Simulation summary

B2S2Te [I41md] (at 1.5 GPa) was studied in PBEsol, where its electron effective mass m* equals 0.91 m0.

Within r2SCAN, O10Ta3V [Pm] (-1.5% biaxial strain in the (001) plane) is found to have an electron effective mass m* of 2.40 m0.

Within WC, BeBiLi [P4/nmm] is found to have an electron effective mass m* of 0.30 m0.

Within mBJ, SeTe5Zn6 [P31m] is found to have an electron effective mass m* of 0.19 m0.

Within r²SCAN+rVV10, GeO6SiSn [P2] is found to have an electron effective mass m* of 0.49 m0.

AlLa2O6Y [R-3] was studied in PBEsol (remark: doubtful), where its electron effective mass m* equals 2.55 m0.

Within PBE+D3(BJ), AlGaLaSb3 [P3m1] is found to have an electron effective mass m* of 0.05 m0.

BaF4Ni [Cmc21] (-0.75% uniaxial strain along [100]) was studied in LAK (remark: doubtful), where its electron effective mass m* equals 1.93 m0.

A sheet of ZrSSe (+1.6% biaxial strain in its plane) was studied in WC+SOC, where its electron effective mass m* equals 0.46 m0.

Within PBEsol, Pb2ZrTiO6 [I4/m] (remark: doubtful) is found to have an electron effective mass m* of 0.78 m0.

ordered AlP0.25As0.75 [R3m] was studied in r2SCAN, where its electron effective mass m* equals 0.32 m0.

Within r²SCAN+rVV10, AlBN3Y [P3m1] is found to have an electron effective mass m* of 0.26 m0.